Simulation summary

Calculations on a surface Zn atom (bonded to 3 O, and to N of the adsorbate; 0.1 Å below the adsorbate-free surface's top heavy atom; one of 2 alike) beside the adsorbed product of the step Hf(NEtMe)4 → Hf(NEtMe)3* + NEtMe* on bare wurtzite ZnO(10-10) (coverage 0.75 per nm²) with r2SCAN on r2SCAN+rVV10 geometries (remark: the product may have lower forms) yield a ground-state Bader charge of Zn of 1.23 e, a Bader charge of Zn with the core hole (hole charge included) of 1.80 e and a peak-to-peak variation of the initial-state zinc 2p3/2 shift among like atoms of 0.09 eV. Calculations on a surface Zn atom (bonded to 3 O, and to F of the adsorbate; 1.5 Å below the adsorbate-free surface's top heavy atom) beside intact adsorbed MoF6 on bare, unpassivated amorphous InGaZnO$_{4}$ (adsorbed at an areal density of 0.86/nm²) with r2SCAN on r2SCAN+rVV10 geometries (remark: one small patch, and a learned potential made the glass; partly dissociated, with a bond stretched by over 18%; a bond of the surface opens) yield a ground-state Bader charge of Zn of 1.38 e and a Bader charge of Zn with the core hole (hole charge included) of 1.98 e.